DFT results

a-SiO2 slab with 4.1 surface OH per nm², tetrakis(dimethylamido)titanium adsorbed on a full inhibitor layer of acetic acid (bound by AcOH + OH* → C2H3O2* + H2O; 3.4 per nm²), less one molecule per cell,, lateral cell area 1.45 nm², under 10 Pa of gas by transition-state theory on ωB97M-V//r2SCAN+rVV10 (remark: not checked against measurements; one patch of a glass that a learned potential made; the slab has a lower form; with estimated vibrations) → log10(equilibrium coverage) of the molecularly adsorbed species at 250 °C, as a fraction of sites and with reactions neglected -7.3